crystal	space group	system	functional	Young's modulus E in the linear elastic regime [GPa]
MgAl<sub>2</sub>O<sub>4</sub>	Fd-3m	spinel, [110] tension, all other stress components relaxed	DFT-r2SCAN	288
Co	P6<sub>3</sub>/mmc	under [2-1-13] uniaxial tensile stress	DFT-PBEsol	326
InAs	F-43m	[110] compression with full transverse and shear relaxation	DFT-r2SCAN	78
ZrO2	P21/c	baddeleyite structure, axes a < b < c, β = 99°, in tension along [100], other stresses relaxed	DFT-r2SCAN	215